When a slab cut parallel to the (100) plane of iridium(IV) oxide (t ≈ 9 Å, outermost O atoms replaced with Se) is calculated with optB86b-vdW, the work function Φ is 5.1 eV.

When a cobalt substitutional on nickel in Ca3PtPd2Ni6 (space group C2/m) (substituted fraction x = 1/18) is calculated with PET-OMat-S (machine-learned potential), the substitutional energy is 0.5 eV.

When Mn5Co6Si (space group Immm) is calculated with DFT-HSE06 (remark: doubtful: it includes the strain energy of another functional's geometry), the heat of formation is 0.0 eV/atom.

When Co2Pd2PtMn4 (space group C2/m) is calculated with optB88-vdW, the density of states N(E) averaged over approximately EF ± 0.4 eV is 1.228 states/eV per atom, the degree of spin polarisation around EF is 24.97 % and the maximum local spin moment is 3.261 μB.

When neutral nitrogen at an interstitial site in Sr4Ag (space group Pm-3m) (calculated in a cell of 35 atoms) is calculated with DFT-PBEsol, the density of states N(E) averaged over approximately EF ± 0.4 eV is 0.918 states/eV per atom.

We ran DFT-PBEsol on the neutral iron vacancy in Mn7Fe (space group Fm-3m) (32-atom simulation cell, Mn-rich chemical potentials) and found that its E_form is 2.8 eV.

We ran BEEF-vdW on a slab cut parallel to the (110) plane of Co2Pt (≈7-Å-thick layer, film plane {100} in the underlying cubic frame, outermost Co exchanged for Ni) and found that its magnetization M is 1.0 μ_B/atom.

When the (11-20) surface plane of Sr2NiCu (space group R3m) (8.3 Å slab) is calculated with DFT-HSE06, the work function Φ is 2.6 eV.

We ran DFT-PBEsol on the (110) surface plane of Ag4Al (space group I4/m) (9.0 Å slab) and found that its E_surf is 1.3 J/m^2.

We ran DFT (LDA) on Te substituting for Se (4-fold site) in Co4GaSe8 (space group I-4m2) (1 in 16) (remark: doubtful: it includes the strain energy of another functional's geometry) and found that its substitutional energy is 0.6 eV.

When a neutral phosphorus antisite on the sulfur site in a sheet of YZnPS (calculated in a cell of 32 atoms) is calculated with HISS (remark: doubtful), the electron affinity is 5.7 eV.

We ran DFT-HSE06 on Au2Pd3Sn2 (space group C2/m) (remark: doubtful: it includes the strain energy of another functional's geometry) and found that its heat of formation is -0.4 eV/atom.

When Ti2TaVO8 (space group Imm2) is calculated with DFT-HSE06 (remark: doubtful), the calculated band gap is 2.2 eV.

When the (110) surface plane of Fe4Pt4Ni (space group I4/mmm) (11.4 Å slab) is calculated with DFT (LDA) (remark: doubtful: it includes the strain energy of another functional's geometry), the E_surf is 3.0 J/m^2.

We ran optB88-vdW on the (111) surface of CoPt3 (space group Pm-3m) (4.4 Å film) and found that its magnetization M is 0.7 μ_B/atom.

When an isolated sheet of Pt3SSe2Te3 (space group Cm) (2 ML) is calculated with r²SCAN+rVV10, the density of states N(E) averaged over approximately EF ± 0.2 eV is 0.223 states/eV per atom.

When Zr2IrPtSi2 (space group Pmn21) is calculated with rMS-RPBEl, the density of states N(E) averaged over approximately EF ± 0.4 eV is 0.474 states/eV per atom.

We ran DFT-r2SCAN on Sr substituting for Hf in 1T-HfTe2 (space group P-3m1) (1 in 9) and found that its density of states N(E) averaged over approximately EF ± 0.4 eV is 0.273 states/eV per atom.

We ran HISS on PbN3Br (space group Pnma) (remark: doubtful) and found that its electron band mass is 0.60 m₀.

When a neutral In vacancy in Ti3InS6 (space group R-3) (40-atom cell) is calculated with DFT-r2SCAN, the average outward breathing displacement of the defect's nearest neighbours is 0.001 Å and the max. displacement of host atoms is 0.095 Å.

When CrPd14Ag (space group P4/mmm) is calculated with DFT-r2SCAN, the density of states N(E) averaged over approximately EF ± 0.4 eV is 1.248 states/eV per atom, the degree of spin polarisation around EF is 33.41 % and the maximum local spin moment is 3.432 μB.

We ran PBEsol+DMFT on BaRuTeO6 (space group P312) and found that its max. long-lived d moment (PM state) is 1.713 μB and its largest instantaneous d-shell moment m_inst is 2.069 μB.

We ran PET-OMAD-S (machine-learned potential) on the (100) surface plane of HfNb2Si2 (space group P4/mbm) (10.2 Å slab) and found that its E_surf is 2.6 J/m^2.

We ran r²SCAN+SOC on Ta7GeCo4 (space group Cm) (middle one of the dopant pairs) (remark: doubtful: the average over energy may be far from the value at the Fermi level itself, and can even change the other way) and found that its density of states N(E) averaged over approximately EF ± 0.4 eV is 0.837 states/eV per atom.